When free carriers (electrons) in monoclinic SiP2O7 in P21/c is calculated with r2SCAN+SOC, the thermopower at room temperature for a doping level of 1e+18 cm⁻³ is -410 μV K⁻¹, the thermopower at room temperature for a doping level of 1e+19 cm⁻³ is -219 μV K⁻¹ and the thermopower at room temperature for a doping level of 1e+20 cm⁻³ is -72 μV K⁻¹. When electrons in HoNiSb in F-43m is calculated with r2SCAN+SOC (remark: The undoped crystal's own electrons and holes change the coefficient by 10 μV/K or more up to 10¹⁹ per cm³ at 600 K and up to 10²⁰ at 900 K, and the second set's often at heavier doping and lower temperature too. Those values, of which some even have their sign reversed, hang on the gap, and on giving electrons and holes the same relaxation time. In the DFT code and without spin-orbit coupling, HSE06 gives these bands a gap of 0.44 eV), the thermopower at room temperature for a doping level of 1e+18 cm⁻³ is -609 μV K⁻¹, the thermopower at room temperature for a doping level of 1e+19 cm⁻³ is -413 μV K⁻¹, the thermopower at room temperature for a doping level of 1e+20 cm⁻³ is -218 μV K⁻¹ and the thermopower at room temperature for a doping level of 1e+21 cm⁻³ is -61 μV K⁻¹. We ran HSE06+SOC on free carriers (electrons) in rhombohedral CuGeAsS in R3m and found that its thermopower at room temperature for a doping level of 1e+18 cm⁻³ is -218 μV K⁻¹, its thermopower at room temperature for a doping level of 1e+19 cm⁻³ is -115 μV K⁻¹ and its thermopower at room temperature for a doping level of 1e+20 cm⁻³ is -85 μV K⁻¹. When free carriers (electrons) in orthorhombic LiNb3O8 in Cmcm is calculated with r2SCAN+SOC, the thermopower at room temperature for a doping level of 1e+18 cm⁻³ is -575 μV K⁻¹, the thermopower at room temperature for a doping level of 1e+19 cm⁻³ is -378 μV K⁻¹, the thermopower at room temperature for a doping level of 1e+20 cm⁻³ is -189 μV K⁻¹ and the thermopower at room temperature for a doping level of 1e+21 cm⁻³ is -43 μV K⁻¹. We ran r2SCAN+SOC on electrons in YSeS in Immm (remark: The undoped crystal's own electrons and holes change the coefficient by 10 μV/K or more up to 10¹⁸ per cm³ at 600 K and up to 10¹⁹ at 900 K, and the second set's often at heavier doping and lower temperature too. Those values hang on the gap, and on giving electrons and holes the same relaxation time. r2SCAN usually makes a gap too narrow. HSE06 gives these bands a gap of 1.24 eV) and found that its thermopower at room temperature for a doping level of 1e+18 cm⁻³ is -600 μV K⁻¹, its thermopower at room temperature for a doping level of 1e+19 cm⁻³ is -402 μV K⁻¹, its thermopower at room temperature for a doping level of 1e+20 cm⁻³ is -209 μV K⁻¹ and its thermopower at room temperature for a doping level of 1e+21 cm⁻³ is -50 μV K⁻¹. We ran r2SCAN+SOC on holes in Li2TaNbO6 in P4mm and found that its thermopower at room temperature for a doping level of 1e+18 cm⁻³ is 725 μV K⁻¹, its thermopower at room temperature for a doping level of 1e+19 cm⁻³ is 527 μV K⁻¹, its thermopower at room temperature for a doping level of 1e+20 cm⁻³ is 328 μV K⁻¹ and its thermopower at room temperature for a doping level of 1e+21 cm⁻³ is 133 μV K⁻¹. We ran HSE06+SOC on free carriers (electrons) in rhombohedral ZnScGaO4 in R3m and found that its thermopower at room temperature for a doping level of 1e+18 cm⁻³ is -366 μV K⁻¹, its thermopower at room temperature for a doping level of 1e+19 cm⁻³ is -179 μV K⁻¹ and its thermopower at room temperature for a doping level of 1e+20 cm⁻³ is -53 μV K⁻¹. We ran HSE06+SOC on electrons in Sn3S4 in R-3m and found that its thermopower at room temperature for a doping level of 1e+18 cm⁻³ is 10 μV K⁻¹, its thermopower at room temperature for a doping level of 1e+19 cm⁻³ is 10 μV K⁻¹, its thermopower at room temperature for a doping level of 1e+20 cm⁻³ is 8 μV K⁻¹ and its thermopower at room temperature for a doping level of 1e+21 cm⁻³ is -9 μV K⁻¹. When holes in Ba2BiSbO6 in Fm-3m is calculated with HSE06+SOC, the thermopower at room temperature for a doping level of 1e+18 cm⁻³ is 598 μV K⁻¹, the thermopower at room temperature for a doping level of 1e+19 cm⁻³ is 401 μV K⁻¹, the thermopower at room temperature for a doping level of 1e+20 cm⁻³ is 213 μV K⁻¹ and the thermopower at room temperature for a doping level of 1e+21 cm⁻³ is 59 μV K⁻¹. When holes in BaCaTaN3 in Cmcm is calculated with HSE06+SOC, the thermopower at room temperature for a doping level of 1e+18 cm⁻³ is 634 μV K⁻¹, the thermopower at room temperature for a doping level of 1e+19 cm⁻³ is 437 μV K⁻¹, the thermopower at room temperature for a doping level of 1e+20 cm⁻³ is 252 μV K⁻¹ and the thermopower at room temperature for a doping level of 1e+21 cm⁻³ is 105 μV K⁻¹. We ran r2SCAN+SOC on free carriers (electrons) in orthorhombic Sr2ZnAsP in Cmc21 and found that its thermopower at room temperature for a doping level of 1e+18 cm⁻³ is -326 μV K⁻¹, its thermopower at room temperature for a doping level of 1e+19 cm⁻³ is -174 μV K⁻¹, its thermopower at room temperature for a doping level of 1e+20 cm⁻³ is -81 μV K⁻¹ and its thermopower at room temperature for a doping level of 1e+21 cm⁻³ is -37 μV K⁻¹. When free carriers (electrons) in monoclinic KBe2B3O7 in C2/c is calculated with r2SCAN+SOC, the thermopower at room temperature for a doping level of 1e+18 cm⁻³ is -424 μV K⁻¹, the thermopower at room temperature for a doping level of 1e+19 cm⁻³ is -232 μV K⁻¹ and the thermopower at room temperature for a doping level of 1e+20 cm⁻³ is -78 μV K⁻¹. When mobile holes (h⁺) in orthorhombic BaCu2SnSe4 in Ama2 is calculated with r2SCAN+SOC (remark: The undoped crystal's own electrons and holes change the coefficient by 10 μV/K or more up to 10¹⁹ per cm³ at 900 K, and the second set's often at heavier doping and lower temperature too. Those values, of which some even have their sign reversed, hang on the gap, and on giving electrons and holes the same relaxation time. r2SCAN usually makes a gap too narrow. HSE06 gives these bands a gap of 1.50 eV), the thermopower at room temperature for a doping level of 1e+18 cm⁻³ is 631 μV K⁻¹, the thermopower at room temperature for a doping level of 1e+19 cm⁻³ is 433 μV K⁻¹, the thermopower at room temperature for a doping level of 1e+20 cm⁻³ is 241 μV K⁻¹ and the thermopower at room temperature for a doping level of 1e+21 cm⁻³ is 90 μV K⁻¹. When free carriers (electrons) in cubic Ag3(SO4)F in P-43m is calculated with HSE06+SOC, the thermopower at room temperature for a doping level of 1e+18 cm⁻³ is -390 μV K⁻¹, the thermopower at room temperature for a doping level of 1e+19 cm⁻³ is -200 μV K⁻¹ and the thermopower at room temperature for a doping level of 1e+20 cm⁻³ is -61 μV K⁻¹. We ran HSE06+SOC on mobile holes (h⁺) in rhombohedral K2BaCr2O8 in R-3m and found that its thermopower at room temperature for a doping level of 1e+18 cm⁻³ is 664 μV K⁻¹, its thermopower at room temperature for a doping level of 1e+19 cm⁻³ is 466 μV K⁻¹, its thermopower at room temperature for a doping level of 1e+20 cm⁻³ is 269 μV K⁻¹ and its thermopower at room temperature for a doping level of 1e+21 cm⁻³ is 101 μV K⁻¹. When mobile holes (h⁺) in rhombohedral KCd4As3 in R-3m is calculated with r2SCAN+SOC (remark: The undoped crystal's own electrons and holes change the coefficient by 10 μV/K or more up to 10¹⁹ per cm³ at 300 K, up to 10²⁰ at 600 K and up to 10²⁰ at 900 K, and the second set's often at heavier doping and lower temperature too. Those values, of which some even have their sign reversed, hang on the gap, and on giving electrons and holes the same relaxation time. r2SCAN usually makes a gap too narrow), the thermopower at room temperature for a doping level of 1e+18 cm⁻³ is -91 μV K⁻¹, the thermopower at room temperature for a doping level of 1e+19 cm⁻³ is 47 μV K⁻¹, the thermopower at room temperature for a doping level of 1e+20 cm⁻³ is 90 μV K⁻¹ and the thermopower at room temperature for a doping level of 1e+21 cm⁻³ is 29 μV K⁻¹.